DFT results

Calculations on OH on clean monoclinic ZrO$_2$($\bar{1}$11) (molecularly adsorbed at 0.75 per nm²) with HSE06-D3//r2SCAN+rVV10 (remark: not checked against measurements) yield an adsorption energy (negative if bound) of -1.66 eV.